Computed values

- Sc₈BiSbTe₆ (Fmm2, #42): r2SCAN+SOC (remark: doubtful: it includes the strain energy of another functional's geometry) mixing energy relative to Sc₄SbTe₃ and Sc₄BiTe₃ in the Pmm2 structure -0.355 meV atom⁻¹